AgBF$_4$ (Pnma) was studied in DFT-r2SCAN, where its mean onsite force constant of the silver atoms equals 41 N/m, its mean onsite force constant of the boron atoms equals 582 N/m and its mean onsite force constant of the fluorine atoms equals 218 N/m. Within DFT-r2SCAN, Ba$_3$P$_6$O$_6$N$_8$ (P$\bar{3}$) is found to have a mean onsite force constant of the barium atoms of 93 N/m, a mean onsite force constant of the phosphorus atoms of 839 N/m, a mean onsite force constant of the oxygen atoms of 315 N/m and a mean onsite force constant of the nitrogen atoms of 461 N/m. SrPd(PO4)2 (C2/c) was studied in DFT-r2SCAN, where its mean onsite force constant of the strontium atoms equals 91 N/m, its mean onsite force constant of the palladium atoms equals 622 N/m, its mean onsite force constant of the phosphorus atoms equals 936 N/m and its mean onsite force constant of the oxygen atoms equals 342 N/m. Within DFT-r2SCAN, AlZr$_3$N$_2$ (P6$_3$/mmc) is found to have a mean onsite force constant of the aluminum atoms of 88 N/m, a mean onsite force constant of the zirconium atoms of 222 N/m and a mean onsite force constant of the nitrogen atoms of 191 N/m. Within DFT-r2SCAN, NiZr$_2$S$_4$ (Cm) is found to have a mean onsite force constant of the nickel atoms of 116 N/m, a mean onsite force constant of the zirconium atoms of 168 N/m and a mean onsite force constant of the sulfur atoms of 152 N/m. Within DFT-r2SCAN, scheelite-type LuVO$_4$ (I4$_1$/a) is found to have a mean onsite force constant of the lutetium atoms of 195 N/m, a mean onsite force constant of the vanadium atoms of 711 N/m and a mean onsite force constant of the oxygen atoms of 239 N/m. Within DFT-r2SCAN, Co5PtS8 (F-43m) is found to have a mean onsite force constant of the cobalt atoms of 200 N/m, a mean onsite force constant of the platinum atoms of 156 N/m and a mean onsite force constant of the sulfur atoms of 180 N/m. CdInPSe (R3m) was studied in r2SCAN+rVV10, where its mean onsite force constant of the cadmium atoms equals 94 N/m, its mean onsite force constant of the indium atoms equals 137 N/m, its mean onsite force constant of the phosphorus atoms equals 161 N/m and its mean onsite force constant of the selenium atoms equals 122 N/m. Within DFT-r2SCAN, SrCuCr$_2$O$_8$ (P$\bar{1}$) is found to have a mean onsite force constant of the strontium atoms of 47 N/m, a mean onsite force constant of the copper atoms of 184 N/m, a mean onsite force constant of the chromium atoms of 974 N/m and a mean onsite force constant of the oxygen atoms of 265 N/m. Within DFT-r2SCAN, Sr$_5$Ga$_6$O$_{14}$ (P2$_1$/c) is found to have a mean onsite force constant of the strontium atoms of 120 N/m, a mean onsite force constant of the gallium atoms of 374 N/m and a mean onsite force constant of the oxygen atoms of 210 N/m. Within DFT-r2SCAN, Sm$_2$ReO$_5$ (P4/n) is found to have a mean onsite force constant of the samarium atoms of 209 N/m, a mean onsite force constant of the rhenium atoms of 665 N/m and a mean onsite force constant of the oxygen atoms of 194 N/m. Within r2SCAN+U, rutile-type MnF$_2$ is found to have a mean onsite force constant of the manganese atoms of 162 N/m and a mean onsite force constant of the fluorine atoms of 91 N/m. Na$_2$FeF$_5$ (C2/c) was studied in r2SCAN+U, where its mean onsite force constant of the sodium atoms equals 62 N/m, its mean onsite force constant of the iron atoms equals 346 N/m and its mean onsite force constant of the fluorine atoms equals 111 N/m. antiferroelectric NaCN (Pmmn) was studied in DFT-r2SCAN, where its mean onsite force constant of the sodium atoms equals 38 N/m, its mean onsite force constant of the carbon atoms equals 608 N/m and its mean onsite force constant of the nitrogen atoms equals 609 N/m. SrBr$_2$ (Pnma) was studied in r2SCAN+rVV10, where its mean onsite force constant of the strontium atoms equals 72 N/m and its mean onsite force constant of the bromine atoms equals 48 N/m. cubic quadruple perovskite CaMn$_7$O$_{12}$ was studied in r2SCAN+U, where its mean onsite force constant of the calcium atoms equals 71 N/m, its mean onsite force constant of the manganese atoms equals 307 N/m and its mean onsite force constant of the oxygen atoms equals 166 N/m. Within r2SCAN+rVV10, ZrGeSeS$_3$ (Cmc2$_1$) is found to have a mean onsite force constant of the zirconium atoms of 243 N/m, a mean onsite force constant of the germanium atoms of 162 N/m, a mean onsite force constant of the selenium atoms of 127 N/m and a mean onsite force constant of the sulfur atoms of 147 N/m. Within r2SCAN+U, Li2CrVO4 (C2/m) is found to have a mean onsite force constant of the lithium atoms of 49 N/m, a mean onsite force constant of the chromium atoms of 368 N/m, a mean onsite force constant of the vanadium atoms of 329 N/m and a mean onsite force constant of the oxygen atoms of 206 N/m. Within DFT-r2SCAN, c-Zr$_3$N$_4$ (I$\bar{4}$3d) is found to have a mean onsite force constant of the zirconium atoms of 290 N/m and a mean onsite force constant of the nitrogen atoms of 212 N/m. RbDyS2 (R-3m) was studied in r2SCAN+rVV10, where its mean onsite force constant of the rubidium atoms equals 40 N/m, its mean onsite force constant of the dysprosium atoms equals 136 N/m and its mean onsite force constant of the sulfur atoms equals 98 N/m. Ca$_2$In$_2$S$_5$ (P$\bar{3}$m1) was studied in r2SCAN+rVV10, where its mean onsite force constant of the calcium atoms equals 101 N/m, its mean onsite force constant of the indium atoms equals 156 N/m and its mean onsite force constant of the sulfur atoms equals 114 N/m. Within DFT-r2SCAN, BiMgMnO6 (P-1) is found to have a mean onsite force constant of the bismuth atoms of 383 N/m, a mean onsite force constant of the magnesium atoms of 115 N/m, a mean onsite force constant of the manganese atoms of 403 N/m and a mean onsite force constant of the oxygen atoms of 191 N/m. Within r2SCAN+U, AgV(SO$_4$)$_2$ (C2/m) is found to have a mean onsite force constant of the silver atoms of 42 N/m, a mean onsite force constant of the vanadium atoms of 322 N/m, a mean onsite force constant of the sulfur atoms of 1185 N/m and a mean onsite force constant of the oxygen atoms of 361 N/m. GaTaO4 (C2/m) was studied in DFT-r2SCAN, where its mean onsite force constant of the gallium atoms equals 259 N/m, its mean onsite force constant of the tantalum atoms equals 660 N/m and its mean onsite force constant of the oxygen atoms equals 262 N/m. Within r2SCAN+rVV10, HgP2 (R3m) is found to have a mean onsite force constant of the mercury atoms of 17 N/m and a mean onsite force constant of the phosphorus atoms of 185 N/m. Mg$_2$ZnSe$_2$S (Cmc2$_1$) was studied in DFT-r2SCAN, where its mean onsite force constant of the magnesium atoms equals 100 N/m, its mean onsite force constant of the zinc atoms equals 100 N/m, its mean onsite force constant of the selenium atoms equals 118 N/m and its mean onsite force constant of the sulfur atoms equals 135 N/m. Mn$_3$O$_4$ (I4$_1$/amd) was studied in r2SCAN+U, where its mean onsite force constant of the manganese atoms equals 265 N/m and its mean onsite force constant of the oxygen atoms equals 197 N/m. InMnCu2S4 (#121) was studied in DFT-r2SCAN, where its mean onsite force constant of the copper atoms equals 75 N/m, its mean onsite force constant of the manganese atoms equals 129 N/m, its mean onsite force constant of the indium atoms equals 146 N/m and its mean onsite force constant of the sulfur atoms equals 137 N/m. Within DFT-r2SCAN, Ru$_2$MnGe (Fm$\bar{3}$m) is found to have a mean onsite force constant of the ruthenium atoms of 188 N/m, a mean onsite force constant of the manganese atoms of 198 N/m and a mean onsite force constant of the germanium atoms of 163 N/m. Within DFT-r2SCAN, Na$_5$Eu$_4$Si$_4$O$_{16}$F (I$\bar{4}$) is found to have a mean onsite force constant of the sodium atoms of 36 N/m, a mean onsite force constant of the europium atoms of 229 N/m, a mean onsite force constant of the silicon atoms of 732 N/m, a mean onsite force constant of the oxygen atoms of 261 N/m and a mean onsite force constant of the fluorine atoms of 75 N/m. Within DFT-r2SCAN, HfTi$_3$N$_4$ (Pm$\bar{3}$m) is found to have a mean onsite force constant of the hafnium atoms of 334 N/m, a mean onsite force constant of the titanium atoms of 158 N/m and a mean onsite force constant of the nitrogen atoms of 228 N/m. Within DFT-r2SCAN, double perovskite LiLa$_2$TaO$_6$ is found to have a mean onsite force constant of the lithium atoms of 40 N/m, a mean onsite force constant of the lanthanum atoms of 185 N/m, a mean onsite force constant of the tantalum atoms of 507 N/m and a mean onsite force constant of the oxygen atoms of 175 N/m.